Simulation summary

Formula; Symmetry; Method; Result
Sm2Cd3Sn3; Pmmm, no. 47; r²SCAN+rVV10; bulk elastic modulus 66 GPa
CuSn2Sb3; Cc, no. 9; r2SCAN; volume 31.7 Å^3/atom
Zn2GaO2N; Cmc2_1, no. 36; B3LYP; volume 12.1 Å^3/atom
HfTeS; P3m1, no. 156; r²SCAN+rVV10; E_form -1.38 eV/atom